DFT results

Q: What does learned potential, on a structure that it relaxed and DFT didn't give for the (100) surface of MoSBr in F-43m?
A: The MLIP adsorption energy of CO (MLIP-relaxed structure) is -1.08 eV.